LAK gives GeSiN2O in Cm a theoretical width of the largest electronic gap close to E_F of 4.169 eV and a theoretical HOMO-LUMO energy gap ΔE_HL of 4.169 eV.
vdW-DF-C09 gives a substitutional silicon impurity at the aluminum site (site 2 of 3) in AlGaN2 in P3m1 (1 in 12) a theoretical width of the largest electronic gap close to E_F of 2.396 eV and a theoretical HOMO-LUMO energy gap ΔE_HL of 0.000 eV.
DFT (LDA) predicts that a neutral vacancy on the lithium sublattice in VLi6Cl8 in Fm-3m (30-atom cell) (remark: doubtful) has a theoretical width of the largest electronic gap close to E_F of 2.138 eV.
DFT-HSE06 predicts that a substitutional aluminum impurity at the tin site in ilmenite-type magnesium metastannate in R-3 (25% Al) has a theoretical width of the largest electronic gap close to E_F of 4.275 eV, a theoretical HOMO-LUMO energy gap ΔE_HL of 0.000 eV, a M_tot per cell of 1 μB and a largest atomic spin magnetic moment of 0.209 μB. When MgSnO3 (phase not stated) is measured, the optical gap is 3.38 eV (film, direct allowed, spray-deposited from 1:1 Mg:Sn solution, annealed at 500 C, Tauc plot).
PBE0@PBE predicts that a neutral Al vacancy (site 2 of 3) in LuAl3O6 in R3 (40-atom cell) has a theoretical width of the largest electronic gap close to E_F of 5.906 eV, a theoretical HOMO-LUMO energy gap ΔE_HL of 1.863 eV, a M_tot per cell of 3 μB and a largest atomic spin magnetic moment of 0.252 μB.
PBE0 predicts that BaZrO3 in I4/mcm has a theoretical width of the largest electronic gap close to E_F of 5.463 eV and a theoretical HOMO-LUMO energy gap ΔE_HL of 5.463 eV. Experimentally, BaZrO3 (cubic perovskite, Pm-3m) has a band gap of 5.33 eV.
DFT-r2SCAN gives calcite calcium carbonate in R-3c a theoretical width of the largest electronic gap close to E_F of 5.729 eV and a theoretical HOMO-LUMO energy gap ΔE_HL of 5.729 eV.
RPBE gives the neutral oxygen self-interstitial in Si2GeO6 in C2 (36-atom cell) a theoretical width of the largest electronic gap close to E_F of 3.952 eV and a theoretical HOMO-LUMO energy gap ΔE_HL of 3.952 eV.